First-principles data

compound & system & method & remark & result \\
\hline
amorphous InGaZnO₄ surface model (OH coverage = 6.9 nm⁻²) & band of the bend of OH bonded to two Zn (mixed with the bend of OH bonded to Ga; the higher in wavenumber of 2 such; one mode per cell) at the reacting site after the step O-H* + AlMe3 → O-AlMe2* + CH4, cell covering 1.2 square nanometres & PBEsol & not checked against measurements; one small patch, and a learned potential made the glass; the product may have lower forms; rough, from few k-points & IIR per cell (in-plane, x + y) 57 km/mol \\
otherwise hydrogen-covered silicon (111) face & band of the Ge-Cl stretch of Cl bonded to Ge (one mode per cell) at the reacting site before the step Cl* + H* → HCl(g) (at two neighbouring top atoms (Ge-Cl and Ge-H)), cell covering 1.2 square nanometres & r2SCAN+rVV10 & not checked against measurements & infrared intensity I⊥ (per cell, field perpendicular to the surface plane) 15 km/mol \\
bare Mo(110) surface & band of the antisymmetric W-F stretch of F bonded to Mo and W (2 modes per cell) at the reacting site after the step WF6 → WF5* + F*, cell covering 1.1 square nanometres & PBEsol & not checked against measurements; the product may have lower forms & infrared intensity I⊥ (per cell, field perpendicular to the surface plane) 0.2 km/mol \\
(101) surface of α-cristobalite SiO₂ with 4.9 Q³ silanols/nm² & band of the antisymmetric Ga-C stretch of CH3 bonded to Ga (2 modes per cell) at the reacting site after the step Hf-O-H* + GaMe3 → Hf-O-GaMe2* + CH4 (earlier: HfCl4 binds at O-H and loses Cl as HCl, then H2O replaces the grafted group's Cl with OH, releasing HCl (three times)), cell covering 1.6 square nanometres & PBEsol & not checked against measurements; the product may have lower forms; less sure, as it couples to atoms that were held & infrared intensity I⊥ (per cell, field perpendicular to the surface plane) 8.6 km/mol \\
bare Ru(0001) surface & band of the symmetric Ru-Si stretch of Si bonded to two C and three Ru (mixed with the motion of the slab's own bonds; one mode per cell) at the reacting site after the step SiMe3* → SiMe2* + Me* (earlier: SiMe3(NMe2) dissociates at its bond to NMe2), cell covering 1.0 square nanometres & r2SCAN+rVV10 & not checked against measurements; the product may have lower forms & infrared intensity I⊥ (per cell, field perpendicular to the surface plane) 1.6 km/mol \\
hydroxylated monoclinic HfO₂(1̄11) with terminal and bridging OH densities of 2.3 and 2.3 nm⁻² respectively & band of the C-H stretch of CH2 bonded to C and Ga (mixed with the C-H stretch of CH3 bonded to C; the higher in wavenumber of 2 such; one mode per cell) at the reacting site after the step O-H* + GaEt3 → O-GaEt2* + C2H6, cell covering 1.3 square nanometres & rev-vdW-DF2 & not checked against measurements; the product may have lower forms & infrared intensity I⊥ (per cell, field perpendicular to the surface plane) 0.1 km/mol \\
β-Si₃N₄(0001) surface terminated with 6.0 NH₂ and 6.0 NH per nm² & band of the N-H stretch of weakly hydrogen-bonded NH bonded to two Si (3 modes per cell) at the reacting site before the step N-H* + HfCl4 → N-HfCl3* + HCl, cell covering 1.5 square nanometres & PBEsol & not checked against measurements; rough, from few k-points & IIR per cell (in-plane, x + y) 1300 km/mol \\
bare Ir(111) surface & band of the antisymmetric C-H stretch of CH3 bonded to N (2 modes per cell) at the reacting site after the step SiMe3* → SiMe2* + Me* (earlier: SiMe3(NMe2) dissociates at its bond to NMe2), cell covering 1.0 square nanometres & rev-vdW-DF2 & not checked against measurements; the product may have lower forms & infrared intensity I⊥ (per cell, field perpendicular to the surface plane) 1.0 km/mol \\
bare W(110) surface & band of the bend of CH bonded to two C and Ru (the 2nd highest in wavenumber of 6 such; one mode per cell) at the reacting site after the step RuCp2 → Ru(C5H5)* + C5H5*, cell covering 1.1 square nanometres & r2SCAN+rVV10 & not checked against measurements; the product may have lower forms & infrared intensity I⊥ (per cell, field perpendicular to the surface plane) 0.0 km/mol \\
Si₀.₅Ge₀.₅(100) surface with OH on the dimer Si and H on the dimer Ge, in a zigzag pattern along each row & band of the Ge-H stretch of GeH bonded to Ge and two Si (one mode per cell) at the reacting site before the step O-H* + Hf(NMe2)4 → O-Hf(NMe2)3* + HNMe2, cell covering 1.2 square nanometres & PBEsol & not checked against measurements; one random arrangement of the alloy & infrared intensity I⊥ (per cell, field perpendicular to the surface plane) 28 km/mol \\
Ge(100)-2×1 saturated with one OH and one H per dimer (OH groups aligned on one side of the row) & band of the bend of GeH bonded to three Ge (6 modes per cell) at the reacting site before the step O-H* + HfCl4 → O-HfCl3* + HCl, cell covering 1.3 square nanometres & rev-vdW-DF2 & not checked against measurements & infrared intensity I⊥ (per cell, field perpendicular to the surface plane) 2.6 km/mol \\